DFT results

Calculations on the reaction SiICH3* → SiCH3* + I* on Si-terminated Mo5Si3(110) with rev-vdW-DF2 yield a Si-I bond length in the transition state (breaking bond) of 2.81 Å, a ν‡ (magnitude of the imaginary frequency, fixed slab) of 47 1/cm, a net adsorbate charge at the transition state from Bader analysis of -0.20 e and a zero-point energy correction to the forward activation energy of -0.01 eV.
Calculations on iodine loss from adsorbed SiI$_3$ (SiI$_3$* → SiI$_2$* + I*) on the Mo/Si-terminated (110) slab of tetragonal MoSi$_2$ with rev-vdW-DF2 yield a Si-I bond length in the transition state (breaking bond) of 2.93 Å, a ν‡ (magnitude of the imaginary frequency, fixed slab) of 71 1/cm, a net adsorbate charge at the transition state from Bader analysis of -0.58 e and a zero-point energy correction to the forward activation energy of -0.02 eV.